gas-phase dissociative ionization e⁻ + Ru(CO)(PMe3) → Ru(PMe3)⁺ + CO + 2 e⁻ by ωB97M-V//ωB97X-D3(BJ) (remark: not checked against measurements; far from the other functionals; a ground state's spin is unsure) => thermochemical threshold energy at 0 K 7.50 eV
SO2 on hydroxylated α-cristobalite SiO2(101) with 4.9 Q3 silanols per nm², adsorbed without dissociation, 0.61/nm² by HSE06-D3//r²SCAN+rVV10 (remark: the same calculation in r2SCAN+rVV10 missed its lab check) => adsorption energy (negative if bound) -0.54 eV
Zn(C2H5)2F(ads) → Zn(C2H5)F(ads) + C2H5(ads) on Mo(110) by harmonic transition-state theory on r²SCAN+rVV10//rev-vdW-DF2 (remark: the same calculation in rev-vdW-DF2 missed its lab check on barriers; a bond is so stretched that an adsorbate may be little more than its pieces; only an estimate, as no saddle converged) => log10 of the forward rate constant in s⁻¹ (200 °C) 11.0, log10 of the forward rate constant in s⁻¹ (300 °C) 11.2, log10 of the forward rate constant in s⁻¹ (400 °C) 11.3
an isolated pair of neutral Ne and La atoms, lowest electronic state found, spin-unrestricted by scalar-relativistic r²SCAN => expectation value of S² (1.1 Å apart) 1.42, expectation value of S² (1.2 Å apart) 1.37, expectation value of S² (1.3 Å apart) 1.30, expectation value of S² (1.4 Å apart) 1.24, expectation value of S² (1.5 Å apart) 1.22, expectation value of S² (1.6 Å apart) 1.22
organosilicate glass (SiCOH) with two methyl groups to three Si (modelled as Si27C18O45H54), one Ar atom, at one cell's lowest site, centred 2.9 Å from the nearest atom of the undisturbed glass, closest contact Ar to H 3.01 Å, at rest by r²SCAN+rVV10 (remark: the glass is a bond-switching model) => Bader charge of Ar 0.00 e, largest displacement of an atom of the glass 0.15 Å, strain energy of the glass 0.01 eV
the gas-phase dissociative electron attachment e⁻ + CHF2CHF → CHF2CF⁻ + H, parent molecule: 1,2,2-trifluoroethyl radical by PBE0-D3(BJ)//ωB97X-D3(BJ) (remark: not checked against measurements) => thermochemical threshold energy at 0 K 2.65 eV
polar orthorhombic HfO2 (space group 29) with cation-site Sc at 12.5% and compensating O vacancies on 3.12% of the O sublattice, (111) thin film under 0% epitaxial strain, equal biaxial, one Hf28Sc4O62 SQS supercell, single-domain, Cartesian 1 along the longest lattice vector of the polar cell, 3 along +P with fluorite as the zero of polarization by GGA-PBEsol (remark: not checked against measurements) => elastic constant C11 362 GPa, elastic constant C22 379 GPa, elastic constant C33 380 GPa, elastic constant C23 127 GPa, elastic constant C13 111 GPa, elastic constant C12 143 GPa
bare AlN(10-10), band of the rock of CH3 bonded to Si (the 3rd highest in wavenumber of 3 such; one mode per cell) at the reacting site after the step SiMe3(NMe2) → SiMe3* + NMe2*, 0.9 nm² cell by GGA-PBEsol (remark: not checked against measurements; the product may have lower forms) => infrared intensity (per cell, field normal to the surface) 0.0 km/mol
WO2Br2* → WO2Br* + Br* on W(110) by RPBE//rev-vdW-DF2 => energy of the transition state relative to the gas-phase reactant -2.63 eV
second transition state in the aqueous cleavage of the Ge-Ge bond of Ge(OH)3-GeH3 (a cluster model of germanium) by HF, 3 further explicit waters, etchant at 1 mol/L, associative path; at this point: Ge-Ge breaks by ωB97M-V/SMD//B3LYP-D4 => Ge-Ge Wiberg bond order (bond to the leaving group) 0.09, intrinsic atomic orbital charge on the central Ge 1.83 e, intrinsic atomic orbital charge on the leaving Ge -0.35 e
diamond cubic Si (space group Fd-3m), C on Si's site next to N on Si's site, charge 0, spin 1/2, about C3v symmetry, nucleus: C with 3 Si at 1.90 Å, part of the defect and with the most spin by HSE (remark: sensitive to the k-mesh; rough, as it's sensitive to the k-mesh) => principal ¹³C hyperfine value (smallest in size) 20.2 MHz, principal ¹³C hyperfine value (middle in size) 20.2 MHz, principal ¹³C hyperfine value (largest in size) 168 MHz, core-polarization part of the isotropic ¹³C hyperfine coupling -58.9 MHz
an O vacancy near the interface of SiO2 on the polar faces of GaN, 6.1 Å into the amorphous SiO2 from interface 1, the Ga face, (0001), of GaN against SiO2, total charge 0, reaction: Si-Si + H2O → Si-OH + H-Si by HSE (remark: one path at one site in one model; may include a change elsewhere in the stack; not checked against measurements) => energy of the initial state relative to the neutral site alone and H2O in the gas 0.05 eV, energy of the transition state relative to the neutral site alone and H2O in the gas 0.92 eV, energy of the final state relative to the neutral site alone and H2O in the gas -2.61 eV
exchange reaction BCl3(g) + Zn(C2H5)2(g) → BCl2CH2CH3(g) + Zn(C2H5)Cl(g) by PW6B95-D3(BJ)//ωB97X-D3(BJ) (remark: not checked against measurements) => reaction enthalpy at 298 K -113.3 kJ/mol
gas-phase EI fragmentation LaBr2 + e⁻ → [LaBr]⁺ + Br + 2e⁻ by ωB97M-V//ωB97X-D3(BJ) (remark: not checked against measurements) => thermochemical threshold energy at 0 K 10.08 eV
Si2N2O (space group #36), O_{N}-H_{i}, charge +1, spin 1/2, about C1 symmetry, nucleus: O with 2 Si at 1.60 to 1.65 Å, 2.34 Å from the atom with the most spin by DD-PBE0 on HSE06 geometries (remark: this charge is never the stable one) => isotropic ¹⁷O hyperfine coupling a -26.7 MHz, axial ¹⁷O hyperfine coupling b (A∥ = a + 2b) -5.16 MHz, quadrupole coupling eQVzz/h of ¹⁷O -5.52 MHz, net spin on the atom (in its Voronoi cell) 0.029 electrons
formation of Mo(O)2Br(OH) and Mo(O)2(OH)2 from HBr and Mo(O)2(OH)(OMo(O)2(OH)) in an aqueous medium, 1 M undissociated species in pure water, implicit solvent only by r²SCAN-D4/SMD//B3LYP-D4 (remark: checked against only a few measurements) => Gibbs energy of reaction at 25 °C -15.0 kJ/mol